compound & case & functional & remark & energy change from the stoichiometric interface (relative to O2 at 0 K, uncorrected) [eV per O added] \\
\hline
shorted metal-ferroelectric-metal structure of Pca2_1 HfO₂(111) with Ru(0001) as top and bottom electrodes & 6 cation planes thick, hcp Ru strained to fit the film, abrupt single-domain model, polarization counted from cubic fluorite, with 1/2 O added for each outermost cation at its top interface, polarized toward the top interface & LDA on r²SCAN+rVV10 geometries & not checked against measurements; includes any change in the interface's reconstruction & -3.51 \\